First-principles data

crystal & space group & case & theory & remark & result \\
\hline
ScYO$_4$ (scandium yttrium oxide) & Cm & - & GGA-PBEsol & - & hole mass (harmonic mean over directions) 1.827 m_e; shear modulus (Hill average) 73.30 GPa; Young's modulus (Hill average) 192.3 GPa; Poisson's ratio (Hill average) 0.312; longitudinal speed of sound in a polycrystal 7.513 km/s \\
Mg$_2$PbSnTe$_4$ (magnesium lead tin telluride) & Pmm2 & - & GGA-PBEsol & - & hole mass (harmonic mean over directions) 0.210 m_e; shear modulus (Hill average) 25.97 GPa; Young's modulus (Hill average) 65.85 GPa; Poisson's ratio (Hill average) 0.268; longitudinal speed of sound in a polycrystal 3.611 km/s \\
K3RbAg2Bi2 & Pm & - & GGA-PBEsol & - & hole mass (harmonic mean over directions) 1.526 m_e; shear modulus (Hill average) 8.16 GPa; Young's modulus (Hill average) 21.09 GPa; Poisson's ratio (Hill average) 0.292; longitudinal speed of sound in a polycrystal 2.388 km/s \\
InAl4P5 & R3m & - & r2SCAN meta-GGA & - & hole mass (harmonic mean over directions) 0.390 m_e \\
CsVCl$_6$ (cesium vanadium chloride) & F-43m & - & EV93 & doubtful & hole mass (harmonic mean over directions) 3.218 m_e \\
K2BaSrI6 & R3 & - & TASK & - & hole mass (harmonic mean over directions) 1.371 m_e \\
Ra2SrHf2O7 & I4/mmm & - & rev-vdW-DF2 & doubtful & hole mass (harmonic mean over directions) 1.624 m_e \\
BaHfN$_2$O$_8$ & C2/m & - & r2SCAN meta-GGA & doubtful & hole mass (harmonic mean over directions) 1.901 m_e \\
LaLuCu$_2$O$_2$Se$_2$ & P4mm & - & r2SCAN+D4 & - & hole mass (harmonic mean over directions) 0.618 m_e \\
Ga2BAlN3As & Pm & - & r2SCAN-L & - & hole mass (harmonic mean over directions) 0.357 m_e \\
MgIn$_2$Se$_2$Te$_2$ & P1 & - & GGA-PBEsol & - & hole mass (harmonic mean over directions) 0.252 m_e; shear modulus (Hill average) 13.64 GPa; Young's modulus (Hill average) 34.84 GPa; Poisson's ratio (Hill average) 0.277; longitudinal speed of sound in a polycrystal 2.953 km/s \\
Cd2AlAsN4 & Pmn21 & - & DFT-LDA & doubtful & hole mass (harmonic mean over directions) 1.157 m_e \\
LuZnAsO & P4/nmm & - & LAK & doubtful & hole mass (harmonic mean over directions) 0.374 m_e \\
Be$_2$Si$_2$P$_3$Sb & C2 & - & PBEsol+D3(BJ) & - & hole mass (harmonic mean over directions) 0.258 m_e \\
BaYSe$_2$F & P4/mmm & - & r2SCAN meta-GGA & - & hole mass (harmonic mean over directions) 0.473 m_e \\
MgCd$_4$Te$_5$ (magnesium cadmium telluride) & I-4m2 & - & MGGAC & - & hole mass (harmonic mean over directions) 0.365 m_e \\
BaPdO3 & C2/m & - & GGA-PBEsol & doubtful & hole mass (harmonic mean over directions) 2.256 m_e \\
Sn$_2$PtS$_3$Se$_3$ & P3m1 & - & r2SCAN+rVV10 & - & hole mass (harmonic mean over directions) 1.188 m_e \\
Ga$_2$B$_2$P$_3$Sb & R3m & - & DFT-LDA & - & hole mass (harmonic mean over directions) 0.237 m_e \\
Cd$_4$SnSiO$_8$ & I-4 & - & PBEsol+D3(BJ) & - & hole mass (harmonic mean over directions) 2.984 m_e \\
GaAl$_2$BAs$_4$ & R3m & - & r2SCAN+SOC & - & hole mass (harmonic mean over directions) 0.152 m_e \\
Pb$_2$SiS$_4$ & Ama2 & - & r2SCAN meta-GGA & - & hole mass (harmonic mean over directions) 0.957 m_e \\
SrN3I & P21/m & - & BEEF-vdW & doubtful & hole mass (harmonic mean over directions) 0.955 m_e \\
Na$_2$Be$_2$SbAs & P-6m2 & periodic 1/1 multilayer & GGA-PBEsol & - & hole mass (harmonic mean over directions) 0.304 m_e; shear modulus (Hill average) 29.11 GPa; Young's modulus (Hill average) 70.47 GPa; highest zone-centre vibration of the computed cell 616.3 cm⁻¹; Poisson's ratio (Hill average) 0.210; longitudinal speed of sound in a polycrystal 4.763 km/s \\